First-principles data

At the optB88-vdW on rev-vdW-DF2 geometries level, an ordered monolayer of the thiol C6H6S (R-SH → RS* + H*, R = phenyl, H* on a surface anion) on pristine α-Al2O3(1-102) (packing density 2.74 molecules/nm², 2 per supercell) (remark: this kind of calculation missed its lab check; such changes were mostly too negative) shows a change in work function on coating (the step in the vacuum level, with no band bending) of 0.01 eV.

According to optB88-vdW on rev-vdW-DF2 geometries, an ordered monolayer of the phosphonic acid C4H11O3P (R-PO(OH)2 → RPO3H* + H*, R = butyl, H* on a surface anion) on pristine AlN(10-10) (packing density 2.59 molecules/nm², 2 per supercell) (remark: this kind of calculation missed its lab check; such changes were mostly too negative; protons moved, so the layer isn't quite the equation's product) has a change in work function on coating (the step in the vacuum level, with no band bending) of 0.96 eV.

At the rev-vdW-DF2 level, an ordered monolayer of the thiol C2H6S (R-SH → RS* + ½ H2, R = ethyl) on pristine NiAl(110) (packing density 3.46 molecules/nm², 2 per supercell) (remark: this kind of calculation missed its lab check; such changes were mostly too negative) shows a change in work function on coating of -1.56 eV.

According to r²SCAN+rVV10 on rev-vdW-DF2 geometries, an ordered monolayer of the phosphonic acid C11H23O3P (R-PO(OH)2 → RPO3H* + H*, R = undec-10-enyl, H* on a surface anion) on clean rutile SnO2 (110) surface (packing density 2.33 molecules/nm², 1 per supercell) (remark: this kind of calculation missed its lab check; sensitive to the slab's thickness; such changes were mostly too negative; protons moved, so the layer isn't quite the equation's product) has a change in work function on coating (the step in the vacuum level, with no band bending) of -1.17 eV.

At the rev-vdW-DF2 level, an ordered monolayer of the thiol C12H10S (R-SH → RS* + ½ H2, R = biphenyl-4-yl) on bare Al(111) (4.15 molecules per nm², 2 per cell) (remark: this kind of calculation missed its lab check; such changes were mostly too negative; a thicker slab binds a little more weakly) shows a change in work function on coating of -0.70 eV.

According to optB88-vdW on rev-vdW-DF2 geometries, an ordered monolayer of the aminosilane C10H12F5NSi (O-H* + R-SiMe2(NMe2) → O-SiMe2R* + HNMe2, R = pentafluorophenyl) on α-quartz SiO2(0001) with 9.7 geminal silanols per nm² (3.25 molecules per nm², 2 per cell) (remark: this kind of calculation missed its lab check; such changes were mostly too negative; includes a rearrangement of the surface) has a change in work function on coating (the step in the vacuum level, with no band bending) of 0.09 eV.

At the optB88-vdW on rev-vdW-DF2 geometries level, an ordered monolayer of the amine C12H27N (R-NH2 → RNH2*, R = dodecyl) on pristine RuO2(110) (packing density 5.1 molecules/nm², 2 per supercell) (remark: this kind of calculation missed its lab check; r2SCAN+rVV10's magnetism here may be an artefact; such changes were mostly too negative; noisy by about 0.05 eV; not every molecule is bonded to the surface; without spin, though the layer may be magnetic) shows a change in work function on coating of -1.47 eV.

According to BEEF-vdW on rev-vdW-DF2 geometries, an ordered monolayer of the carboxylic acid C7H6O2 (R-COOH → RCOO* + ½ H2, R = phenyl) on adsorbate-free Re(0001) surface (packing density 4.36 molecules/nm², 2 per supercell) (remark: this kind of calculation missed its lab check; such changes were mostly too negative; a ring has leant over, and binds through its carbons) has a change in work function on coating of -1.33 eV.

At the optB88-vdW on rev-vdW-DF2 geometries level, an ordered monolayer of the amine C18H39N (R-NH2 → RNH2*, R = octadecyl) on bare tetragonal W2N(001), of the β-Mo2N type (packing density 5.46 molecules/nm², 1 per supercell) (remark: this kind of calculation missed its lab check; such changes were mostly too negative; noisy by about 0.05 eV; its size may be too small, as electrons can leak through the layer) shows a change in work function on coating of -2.54 eV.

According to optB88-vdW on rev-vdW-DF2 geometries, an ordered monolayer of the alcohol C10H5F17O (R-OH → RO* + H*, R = 1H,1H,2H,2H-perfluorodecyl, H* on a surface anion) on bare anatase TiO2(101) (3.45 molecules per nm², 2 per cell) (remark: this kind of calculation missed its lab check; such changes were mostly too negative; protons moved, so the layer isn't quite the equation's product) has a change in work function on coating (the step in the vacuum level, with no band bending) of -0.84 eV.

At the BEEF-vdW on rev-vdW-DF2 geometries level, an ordered monolayer of the alcohol C8H18O (R-OH → RO* + ½ H2, R = octyl) on bare Ta(110) (4.35 molecules per nm², 1 per cell) (remark: this kind of calculation missed its lab check; such changes were mostly too negative) shows a change in work function on coating of -2.25 eV.

At the rev-vdW-DF2 level, an ordered monolayer of the phosphonic acid C4H11O3P (R-PO(OH)2 → RPO3H* + ½ H2, R = butyl) on clean θ-TaN(0001) (Ta-terminated) (packing density 4.48 molecules/nm², 1 per supercell) (remark: this kind of calculation missed its lab check; such changes were mostly too negative; its size may be too small, as electrons may leak into the layer) shows a change in work function on coating of -3.52 eV.

According to BEEF-vdW on rev-vdW-DF2 geometries, an ordered monolayer of the sulfonic acid C12H26O3S (R-SO3H → RSO3* + ½ H2, R = dodecyl) on adsorbate-free Au(111) surface (packing density 3.43 molecules/nm², 1 per supercell) (remark: this kind of calculation missed its lab check; such changes were mostly too negative; without the herringbone reconstruction) has a change in work function on coating of 0.90 eV.

At the r²SCAN+rVV10 on rev-vdW-DF2 geometries level, an ordered monolayer of the alkene C12H7F17 (C-H* + R-CH=CH2 → C-CH2CH2R*, R = 1H,1H,2H,2H-perfluorodecyl) on diamond(111), with one H on each top C atom (3.04 molecules per nm², 1 per cell) (remark: this kind of calculation missed its lab check; such changes were mostly too negative) shows a change in work function on coating (the step in the vacuum level, with no band bending) of 0.58 eV.

At the rev-vdW-DF2 level, an ordered monolayer of the sulfonic acid C4H10O3S (R-SO3H → RSO3* + H*, R = butyl, H* on a surface anion) on β-Ga2O3, clean (010) surface (packing density 4.37 molecules/nm², 3 per supercell) (remark: this kind of calculation missed its lab check; such changes were mostly too negative) shows a change in work function on coating (the step in the vacuum level, with no band bending) of -1.15 eV.

At the BEEF-vdW on rev-vdW-DF2 geometries level, an ordered monolayer of the thiol C6H6S (R-SH → RS* + ½ H2, R = phenyl) on bare Rh(111) (4.6 molecules per nm², 2 per cell) (remark: this kind of calculation missed its lab check; such changes were mostly too negative) shows a change in work function on coating of -2.05 eV.

At the BEEF-vdW on rev-vdW-DF2 geometries level, an ordered monolayer of the thiol C6H6S (R-SH → RS* + ½ H2, R = phenyl) on pristine TiC(100) (packing density 3.06 molecules/nm², 2 per supercell) (remark: this kind of calculation missed its lab check; such changes were mostly too negative) shows a change in work function on coating of -1.33 eV.

At the BEEF-vdW on rev-vdW-DF2 geometries level, an ordered monolayer of the amine C4H11N (R-NH2 → RNH2*, R = butyl) on adsorbate-free Cu(110) surface (packing density 4.46 molecules/nm², 2 per supercell) (remark: this kind of calculation missed its lab check; such changes were mostly too negative; a thicker slab binds a little more weakly) shows a change in work function on coating of -2.41 eV.

At the rev-vdW-DF2 level, an ordered monolayer of the sulfonic acid C10H5F17O3S (R-SO3H → RSO3* + ½ H2, R = 1H,1H,2H,2H-perfluorodecyl) on pristine TiN(100) (packing density 3.2 molecules/nm², 2 per supercell) (remark: this kind of calculation missed its lab check; such changes were mostly too negative) shows a change in work function on coating of 2.14 eV.

At the r²SCAN+rVV10 on rev-vdW-DF2 geometries level, an ordered monolayer of the alkyne C6H10 (Ge-H* + R-C≡CH → Ge-CH=CHR*, R = butyl) on H-terminated Ge(111) (one H per surface Ge atom) (packing density 4.81 molecules/nm², 2 per supercell) (remark: this kind of calculation missed its lab check; such changes were mostly too negative) shows a change in work function on coating (the step in the vacuum level, with no band bending) of -1.09 eV.

According to BEEF-vdW on rev-vdW-DF2 geometries, an ordered monolayer of the carboxylic acid C7HF5O2 (R-COOH → RCOO* + H*, R = pentafluorophenyl, H* on a surface anion) on clean (001) surface of monoclinic HfO2 (packing density 2.53 molecules/nm², 2 per supercell) (remark: this kind of calculation missed its lab check; such changes were mostly too negative; the surface may rebuild to a lower form; includes a rearrangement of the surface) has a change in work function on coating (the step in the vacuum level, with no band bending) of -0.79 eV.

At the r²SCAN+rVV10 on rev-vdW-DF2 geometries level, an ordered monolayer of the sulfonic acid C6H6O3S (R-SO3H → RSO3* + H*, R = phenyl, H* on a surface anion) on clean (001) surface of monoclinic ZrO2 (packing density 2.48 molecules/nm², 2 per supercell) (remark: this kind of calculation missed its lab check; such changes were mostly too negative; the surface may rebuild to a lower form; includes a rearrangement of the surface) shows a change in work function on coating (the step in the vacuum level, with no band bending) of -0.92 eV.

At the rev-vdW-DF2 level, an ordered monolayer of the thiol C11H25NS (R-SH → RS* + ½ H2, R = 11-aminoundecyl) on bare Ni(111) (5.5 molecules per nm², 2 per cell) (remark: this kind of calculation missed its lab check; such changes were mostly too negative) shows a change in work function on coating of -1.68 eV.

At the r²SCAN+rVV10 on rev-vdW-DF2 geometries level, an ordered monolayer of the phosphonic acid C18H39O3P (R-PO(OH)2 → RPO3H* + ½ H2, R = octadecyl) on adsorbate-free Co(0001) surface (packing density 3.81 molecules/nm², 1 per supercell) (remark: this kind of calculation missed its lab check; such changes were mostly too negative) shows a change in work function on coating of -1.58 eV.